{"formula": "SiO₂ (amorphous, surface OH: 4.1 nm⁻²)", "case": "band of the Si-O stretch of O bonded to Hf and Si (mixed with the Si-O stretch of OH bonded to Si; antisymmetric Hf-O stretch of O bonded to Hf and Si; the lower in wavenumber of 2 such; one mode per cell) at the reacting site after the step O-H* + O-HfCl3* → (O)2HfCl2* + HCl (earlier: HfCl4 binds at O-H and loses Cl as HCl), cell area 1.5 nm²", "xc": "PBEsol", "remark": "not checked against measurements; one small patch, and a learned potential made the glass; the product may have lower forms", "absolute IR intensity A per cell (E-field perpendicular to the surface) [km/mol]": 3.8}
{"formula": "InGaZnO₄ (amorphous, surface OH: 6.9 nm⁻²)", "case": "band of the O-H stretch of OH bonded to two Zn (one mode per cell) at the reacting site before the step O-H* + SiH3(NiPr2) → O-SiH3* + HNiPr2, cell area 1.2 nm²", "xc": "PBEsol", "remark": "not checked against measurements; one small patch, and a learned potential made the glass; rough, from few k-points", "in-plane infrared intensity Ix + Iy per cell [km/mol]": 99}
{"formula": "(-111) facet of monoclinic HfO₂ hydroxylated to 2.3 terminal and 2.3 bridging OH sites per nm²", "case": "band of the antisymmetric Hf-O stretch of O bonded to four Hf (one mode per cell) at the reacting site before the step (O)2HfCl2* + H2O → (O)2HfCl(OH)* + HCl (earlier: HfCl4 binds at O-H and loses Cl as HCl, then the grafted group loses Cl as HCl to another O-H), cell area 1.3 nm²", "xc": "rev-vdW-DF2", "remark": "not checked against measurements; less sure, as it couples to atoms that were held", "absolute IR intensity A per cell (E-field perpendicular to the surface) [km/mol]": 12}
{"formula": "otherwise hydrogen-covered silicon (111) face", "case": "band of the Ge-H stretch of GeH bonded to three Si (one mode per cell) at the reacting site before the step Cl* + H* → HCl(g) (at two neighbouring top atoms (Ge-Cl and Ge-H)), cell area 1.2 nm²", "xc": "rev-vdW-DF2", "remark": "not checked against measurements", "absolute IR intensity A per cell (E-field perpendicular to the surface) [km/mol]": 15}
{"formula": "Ru(0001) with no preadsorbed species", "case": "band of the antisymmetric Si-C stretch of CH3 bonded to Ru and Si (one mode per cell) at the reacting site before the step SiMe3* → SiMe2* + Me* (earlier: SiMe3(NMe2) dissociates at its bond to NMe2), cell area 1.0 nm²", "xc": "PBEsol", "remark": "not checked against measurements", "absolute IR intensity A per cell (E-field perpendicular to the surface) [km/mol]": 0.0}
{"formula": "β-Si₃N₄(0001) with 6.0 NH₂/nm² and 6.0 NH/nm²", "case": "band of the Si-N stretch of NH2 bonded to Si (mixed with the motion of the slab's own bonds; the higher in wavenumber of 2 such; 2 modes per cell) at the reacting site after the step N-HfCl(NH2)2* + NH3 → N-Hf(NH2)3* + HCl (earlier: HfCl4 binds at N-H and loses Cl as HCl, then NH3 replaces the grafted group's Cl with NH2, releasing HCl (twice)), cell area 1.5 nm²", "xc": "PBEsol", "remark": "not checked against measurements; the product may have lower forms; less sure, as it couples to atoms that were held; rough, from few k-points", "in-plane infrared intensity Ix + Iy per cell [km/mol]": 180}
{"formula": "Cl-passivated Ge(100)-2×1 surface made up of Cl–Ge–Ge–Cl dimers", "case": "band of the Ge-Cl stretch of Cl bonded to Ge (8 modes per cell), cell area 1.3 nm²", "xc": "PBEsol", "remark": "not checked against measurements", "absolute IR intensity A per cell (E-field perpendicular to the surface) [km/mol]": 57}
{"formula": "amorphous Al₂O₃ with a surface F coverage of 7.2 nm⁻²", "case": "band of the antisymmetric Al-F stretch of F bonded to two Al (one mode per cell), cell area 1.1 nm²", "xc": "r²SCAN+rVV10", "remark": "not checked against measurements; one small patch, and a learned potential made the glass; less sure, as it couples to atoms that were held", "absolute IR intensity A per cell (E-field perpendicular to the surface) [km/mol]": 0.9}
{"formula": "OH/H-terminated GaAs(110) (one OH on each surface Ga, one H on each surface As)", "case": "band of the torsion of OH bonded to Ga (one mode per cell) at the reacting site after the step O-H* + SiMe3(NMe2) → O-SiMe3* + HNMe2, cell area 1.4 nm²", "xc": "PBEsol", "remark": "not checked against measurements; the product may have lower forms; rough, from few k-points", "in-plane infrared intensity Ix + Iy per cell [km/mol]": 120}
{"formula": "Rh(111) with no preadsorbed species", "case": "band of the bend of CH bonded to two C and Rh (the 5th highest in wavenumber of 6 such; 2 modes per cell) at the reacting site after the step RuCp2 → Ru(C5H5)* + C5H5*, cell area 1.0 nm²", "xc": "rev-vdW-DF2", "remark": "not checked against measurements; the product may have lower forms", "absolute IR intensity A per cell (E-field perpendicular to the surface) [km/mol]": 0.0}